According to DFT-r2SCAN, Co2NiAl3 (P4/mmm) has a size of the Ni NMR quadrupolar coupling C_Q of 1.57 MHz and a highest zero-field quadrupole resonance frequency of the Ni nuclei of 0.797 MHz.